First-principles data

When In3GaP3As [Pm] (at 4 GPa) is calculated with DFT-HSE06, the V/N is 24 Å^3/atom.